First-principles data

Ge2AsTe4 [C2/m], (100) surface, ending in half a plane of As over 2 Te
functional: r2SCAN+rVV10
work function: 4.8 eV

intermetallic YAgBi$_2$ [P4/nmm], (001) facet, terminated by Y over Bi
functional: r2SCAN+rVV10
work function: 3.1 eV